[r²SCAN] ScAl7O12 (Pc, #7): atomic volume = 9 A^3/atom